DFT results

La2LuScO6 (P-6m2); SevenNet-0 (machine-learned potential); Hill shear modulus 36.06 GPa; E$_{Hill}$ 97.70 GPa; elastic tensor component C$_{11}$ 145.9 GPa; elastic tensor component C$_{12}$ 95.82 GPa; elastic tensor component C$_{13}$ 57.24 GPa; elastic tensor component C$_{33}$ 327.3 GPa
P3 Y2 Zr1 (P-3m1, No. 164); HSEsol; calculated E$_g$ 0.00 eV
Hf2 Mg2 O8 Sn1 (C2/m, No. 12); HSE06; calculated minimum direct band gap 5.588 eV
Bi2 O6 Sr1 (P-31m, No. 162); DD-r2SCANH; calculated E$_g$ 3.49 eV; vs expt.: optical gap = 2.0 eV (diffuse reflectance)
Al2 Mo5 (C2/m, No. 12); PET-OMAD-S (machine-learned potential); B$_0$ 205 GPa
FePt2Ni (P4/mmm), +0.5% uniaxial strain along [100]; PBEsol; cell parameter along the c axis 3.626 angstrom; ρ 15.87 g/cc; average nearest-neighbour interatomic distance 2.627 angstrom; minimum first-shell distance around Fe 2.627 angstrom; first-shell Fe bond distance (max.) 2.698 angstrom; average transverse strain -0.181 %; vs expt.: unstrained FePt2Ni (ferronickelplatinum, P4/mmm): a = 3.871, c = 3.635 Å, density = 15.39 g/cm³
Co2 Ga3 Ta3 (P-62m, No. 189); PET-OMat-S (machine-learned potential); Hill shear modulus 64.56 GPa; E$_{Hill}$ 171.8 GPa; elastic tensor component C$_{11}$ 248.8 GPa; elastic tensor component C$_{12}$ 103.2 GPa; elastic tensor component C$_{13}$ 154.4 GPa; elastic tensor component C$_{33}$ 203.2 GPa
C2 Hf1 Si1 Ti3 (Cmcm, No. 63); vdW-DF3-opt2; formation enthalpy -0.85 eV per atom
Rb2MnBr4 (Fmmm), +2% uniaxial strain along [001]; SevenNet-l3i5 (machine-learned potential); V/N 36.3 Å³ per atom
C$_{10}$H$_{10}$F$_6$BrN$_2$P (C2/m, No. 12); rVV10 (remark: without LO-TO splitting); highest phonon wavenumber at q = 0 (without LO–TO splitting) 3165 cm⁻¹
Au4 Pd1 Y1 (R3m, No. 160); PBEsol; electronic density of states near the Fermi level (within about 0.2 eV) 0.476 states/eV per atom
Ge2 Ni1 (Fm-3m, No. 225); r2SCAN; V/N 15.3 Å³ per atom
Cd1 Cs4 Mg1 Sn2 (C2/m, No. 12); r2SCAN; formation enthalpy -0.28 eV per atom
Co2 Ni3 Pd2 (Cm, No. 8), sheared by +3% between the [010] and [100] axes; EAM (force field); strain energy per atom 2.945 meV/atom; shear stress σ$_s$ 2.565 GPa
Mo3 Ti4 (I4/mmm, No. 139), in the V$_4$Mo$_3$ lattice; PBEsol; electronic density of states near the Fermi level (within about 0.2 eV) 1.362 states/eV per atom
B1 Ge1 Li1 S4 (I-4, No. 82); HSE06; calculated E$_g$ 3.76 eV